* CuO (Pbam): r2SCAN+U density 6.32 g/cm³, energy above competing phases 28 meV/atom [measured: CuO (tenorite, C2/c): density = 6450 kg/m³]
* Ga3S7 (Cm, #8): r2SCAN+rVV10 density 3.12 g/cm³, energy above competing phases 34 meV/atom, cohesive energy 3.64 eV/atom